First-principles data

DFT (PBEsol) run on α-cristobalite SiO2(101) with 4.9 single silanols per nm², band of the O-H stretch of hydrogen-bonded OH bonded to Si (the lower in wavenumber of 2 such; one mode per cell) at the reacting site after the step O-H* + SiMe3(NC4H8) → O-SiMe2(NC4H8)* + CH4, 1.6 nm² cell (remark: such values missed their lab check in r2SCAN+rVV10; the product may have lower forms) finished: harm. freq. = 1808 cm⁻¹